Formula; Space group; System; Functional; Remark; Result; experiment
cadmium antimonide (CdSb4); #14; (0 0 1) surface plane, 9.1 Å thin film; DFT (PBE); -; "⟨dNN⟩ 2.864 Å; extent of the slab's atomic coordinates along the surface normal 7.056 Å; closest atom–atom distance 2.826 Å"; -
Al2CoNiRh2Ti2; #65; -; DFT (PBEsol); doubtful; net magnetization 0.00 μB per atom; -
strontium gallium aluminum germanide (Sr2GaAl2Ge); #25; neutral Al vacancy (V_Al) (next to 2 Ga and 1 Ge), relative to the pure elements, supercell of 24 atoms; optB88-vdW; doubtful: it includes the strain energy of another functional's geometry; E_f 1.49 eV; -
PtI2; P-1; Au substituting for Pt, 1 in 12; DFT (PBE); -; theoretical electronic gap between occupied and empty levels 0.000 eV; -
Sn2S3Se; -; sheet; DFT (PBEsol); -; CBM depth below vacuum 5.29 eV; -
HfVO4; P21; (001) surface, 5.0 Å film; HSE06 hybrid DFT; -; net magnetization 0.17 μB per atom; -
(0001)-oriented trigonal Te surface; #152; 11.9 Å thin film; DFT-LDA; -; IP 5.36 eV; Te (P3121): ionisation energy 4.9 eV (photoemission threshold)
Ge2Sc2Te5; #164; P replacing Te (P_Te) (next to 3 Sc), substituted fraction x = 1/20; rev-vdW-DF2; doubtful; unit cell dimension c 17.00 Å; -
C2N3Nb5; #187; -; r2SCAN meta-GGA; -; mean density of states in a window of roughly ±0.4 eV centred on EF 0.397 states/eV per atom; -
WP2; Cmc21; (010) surface, 16.7 Å film; BLYP; -; work function Φ 4.61 eV; -
GeSiTi; #14; -; DFT (PBE); -; mean density of states in a window of roughly ±0.4 eV centred on EF 0.347 states/eV per atom; -
hafnium platinum silicide (HfPtSi); #62; (0 0 1) surface plane, 15.0 Å thin film; DFT (PBEsol); -; specific surface energy 2.63 J/m^2; -
tungsten molybdenum sulfide (W2MoS6); #8; freestanding sheet, 3-layer-thick film; PBE+D3(BJ); -; "⟨dNN⟩ 2.404 Å; vertical distance between the top and bottom atoms 15.23 Å; mean spacing of neighbouring layers 6.042 Å"; -
(1 0 0)-oriented orthorhombic PtSi surface; -; 8.4 Å thin film; PET-OMAD-S (machine-learned potential); -; specific surface energy 1.65 J/m^2; -
(0 0 1)-oriented intermetallic Pt3Ag2 surface; #12; 4.5 Å thin film; DFT (PBEsol); -; mean density of states in a window of roughly ±0.2 eV centred on EF 0.929 states/eV per atom; -
(1 0 0)-oriented intermetallic Pd3Cu surface; #139; 7.6 Å thin film; DFT (PBEsol); -; work function Φ 5.10 eV; -
barium iron nickel fluoride (Ba2FeNiF8); #8; -; DFT (PBEsol); -; cell volume per atom 14.6 A^3/atom; -
lanthanum antimonide (LaSb2); #64; -; WC; doubtful; mean density of states in a window of roughly ±0.4 eV centred on EF 0.391 states/eV per atom; -
Mo4S3Se4Te; #8; neutral S vacancy (V_S) (site 3 of 3), relative to the pure elements, supercell of 24 atoms; PET-OMat-S (machine-learned potential); doubtful: it includes the strain energy of another functional's geometry; E_f 2.89 eV; -
Ag4Mg2Ge2Te7S; P1; -; DFT (PBEsol); -; "density ρ 5.429 g/cc; ⟨dNN⟩ 2.575 Å; lattice constant a 7.518 Å; lattice constant b 7.521 Å; unit cell dimension c 8.821 Å; mean separation ⟨d⟩ between sulfur and its 4 closest neighbors 2.451 Å"; -
ZrSnS4; P2/m; -; PBE+D3(BJ); -; mean spacing of neighbouring layers 5.728 Å; -
palladium platinum germanide (PdPt3Ge4); #6; -; SevenNet-0 (machine-learned potential); -; "Hill shear modulus 16.72 GPa; aggregate Young's modulus Y (VRH) 48.01 GPa; highest phonon frequency at q = 0 for the cell used in the calculation 196.2 cm⁻¹; E_mix (ref. PtGe and PdGe, both Pnma) -4.765 meV per atom"; -
titanium vanadium silicide (TiVSi4); #22; (1 1 0) surface plane, 6.1 Å thin film; revPBE; -; theoretical VBM–CBM gap 0.00 eV; -
hafnium tantalum carbide (HfTaC2); #166; -; DFT-LDA; -; mean density of states in a window of roughly ±0.4 eV centred on EF 0.275 states/eV per atom; -